{"formula": "Al₂GaN₃", "sg": "I-4m2", "xc": "PET-MAD-S 1.6 (machine-learned potential)", "bulk modulus [GPa]": 196}
{"formula": "RbScTi2O6", "sg": "I-42m", "case": "at 2.5 GPa", "xc": "r²SCAN", "mean electron effective mass [electron masses]": 1.37}
{"formula": "Ag2ZnGeS4", "sg": "I-42m", "case": "on the lattice of Ag2ZnSnS4", "xc": "r²SCAN", "mean distance to the nearest neighbour [Å]": 2.371, "mean distance from the Ge site to its 4 nearest neighbours [Å]": 2.270}
{"formula": "ordered In₀.₅Al₀.₅P₀.₅As₀.₅", "sg": "R3m", "case": "biaxially strained by -1.5% in the (0001) plane", "xc": "GGA-PBEsol", "remark": "doubtful", "mean electron effective mass [electron masses]": 0.31}
{"formula": "SbVSe₄", "case": "two-dimensional (2D) nanosheet", "xc": "HSEsol", "remark": "doubtful: this k-mesh is coarse for a metal", "work function [eV]": 5.84}
{"formula": "InSc₂YN₄", "sg": "R-3m", "case": "-2.4% uniaxial deformation along [0001]", "xc": "HSE", "theoretical smallest direct gap [eV]": 2.753}
{"formula": "alpha-lithium aluminate", "xc": "rigid-ion Morse (force field)", "lowest optical phonon at the zone centre (negative if imaginary) [cm⁻¹]": 298.1}
{"formula": "TaPO", "sg": "P21/c", "xc": "GGA-PBE", "mean distance from the P site to its 4 nearest neighbours [Å]": 2.583}
{"formula": "Pd₂CoFe₂", "sg": "I4mm", "case": "using the Fe₂CoNi₂ cell parameters", "xc": "DFT-LDA", "net magnetic moment [μB per atom]": 1.40}
{"formula": "ordered Hf₀.₅Zr₀.₅TaSe₄", "sg": "P2/m", "case": "biaxially strained by +4.5% in the (001) plane", "xc": "r²SCAN+D3(BJ)", "theoretical band gap [eV]": 0.00}
{"formula": "TaWAl6", "sg": "P4/mmm", "xc": "EAM (force field)", "lowest optical phonon at the zone centre (negative if imaginary) [cm⁻¹]": 44.75}
{"formula": "In3AlP2N2", "sg": "Imm2", "xc": "PET-MAD-S 1.6 (machine-learned potential)", "volume [Å³ per atom]": 19.0}